When an N vacancy near the SiO2/Si3N4 interface (d = 4.6 Å from interface 1 into a-Si3N4, local coordination 3 × Si) is calculated with HISS (remark: one site in one model; the glass itself may hold the carrier; not converged with the cell's size; the same calculation in HSE06 missed its lab check), the thermodynamic transition level ε(+2/+1) relative to the valence band maximum of amorphous Si3N4 is 0.73 eV and the thermodynamic transition level ε(-2/-3) relative to the valence band maximum of amorphous Si3N4 is 4.78 eV.